Calculated properties

At the DFT-LDA level, hexagonal BN (+1% uniaxial strain along [11-20]) (remark: doubtful) shows a hole effective mass (harmonic mean over directions) of 0.932 m0.

According to DFT (PBE), HfZr4O10 (R-3m) has a hole effective mass (harmonic mean over directions) of 0.720 m0.

According to vdW-DF-cx, CaCl2-type CaBr$_2$ (Pnnm, No. 58) (+2.4% biaxial strain in the (100) plane) has a hole effective mass (harmonic mean over directions) of 0.840 m0, an E$_{strain}$ of 3.427 meV/atom and a mean in-plane stress σ$_∥$ (positive = tensile) of 0.693 GPa.

At the DFT (PBE) level, ordered Si$_{1.5}$Ge$_{1.5}$N$_4$ (Pm, No. 6) (+1.2% biaxial strain in the (001) plane) shows a hole effective mass (harmonic mean over directions) of 1.229 m0 and a mean in-plane stress σ$_∥$ (positive = tensile) of 4.495 GPa.

At the DFT (PBEsol) level, ordered Ga$_{0.5}$In$_{0.5}$YN$_2$ (P2/m, No. 10) (remark: doubtful) shows a hole effective mass (harmonic mean over directions) of 0.777 m0.

At the RPBE level, KTlAl$_2$Cl$_8$ (Cmmm, No. 65) (remark: doubtful) shows a hole effective mass (harmonic mean over directions) of 2.748 m0.

According to rev-vdW-DF2, Sn$_3$ZnO$_4$ (C2/m, No. 12) has a hole effective mass (harmonic mean over directions) of 1.194 m0.

At the GLLB-SC level, Ta3N5 (Imm2) shows a hole effective mass (harmonic mean over directions) of 0.749 m0.

According to rev-vdW-DF2, WMoO6 (Pmc21) has a hole effective mass (harmonic mean over directions) of 1.741 m0.

At the r2SCAN meta-GGA level, SbTaCl$_8$ (P2/m, No. 10) (remark: doubtful) shows a hole effective mass (harmonic mean over directions) of 0.991 m0.

At the AM05 level, NaH (Fm-3m) shows a hole effective mass (harmonic mean over directions) of 1.417 m0.

At the DFT (PBEsol) level, Y3Si6N11 (P4bm) (-1.5% biaxial strain in the (001) plane) shows a hole effective mass (harmonic mean over directions) of 1.444 m0, an E$_{strain}$ of 6.416 meV/atom and a mean in-plane stress σ$_∥$ (positive = tensile) of -5.680 GPa.

At the r²SCAN+rVV10 level, Sn2BiNbO6 (Amm2) shows a hole effective mass (harmonic mean over directions) of 0.760 m0.

According to DFT (PBEsol), CdSnMgO$_3$ (Pmm2, No. 25) has a hole effective mass (harmonic mean over directions) of 1.392 m0.

According to GLLB-SC, GaAlN2 (P3m1) (-2% uniaxial strain along [1-100]) has a hole effective mass (harmonic mean over directions) of 0.624 m0.

At the DFT (PBE) level, cubic perovskite RbPbCl3 (Pm-3m) (at 0.5 GPa) shows a hole effective mass (harmonic mean over directions) of 0.201 m0.

At the DFT-LDA level, Sr$_2$H$_3$I (P$\bar{3}$m1, No. 164) (+1% uniaxial strain along [1-100]) shows a hole effective mass (harmonic mean over directions) of 0.265 m0, an E$_{strain}$ of 0.259 meV/atom and a tension-positive uniaxial stress of 0.592 GPa.

At the rev-vdW-DF2 level, NaSbF4 (R-3m) (remark: doubtful) shows a hole effective mass (harmonic mean over directions) of 2.977 m0.

According to DFT (PBEsol), GeAsO$_3$ (Fm$\bar{3}$m, No. 225) has a hole effective mass (harmonic mean over directions) of 0.968 m0.

According to revPBE, La8N4S3Se3 (Pm) has a hole effective mass (harmonic mean over directions) of 1.044 m0.

According to DFT (PBEsol), ordered Sc$_{0.5}$Al$_{0.5}$N (P3m1, No. 156) (at 10 GPa) has a hole effective mass (harmonic mean over directions) of 0.393 m0.

According to DFT (PBE), Y2ScInN4 (R3m) (-4.5% biaxial strain in the (0001) plane) has a hole effective mass (harmonic mean over directions) of 0.429 m0, an E$_{strain}$ of 71.42 meV/atom and a mean in-plane stress σ$_∥$ (positive = tensile) of -20.03 GPa.

According to DFT-LDA, La$_2$Ag$_2$Hf$_3$O$_{10}$ (I4/mmm, No. 139) (on the lattice of La2Ag2Ti3O10) (remark: doubtful) has a hole effective mass (harmonic mean over directions) of 1.946 m0.

According to GLLB-SC, ordered W$_{0.25}$Mo$_{0.75}$Te$_2$ (Pmm2, No. 25) (remark: doubtful) has a hole effective mass (harmonic mean over directions) of 0.631 m0.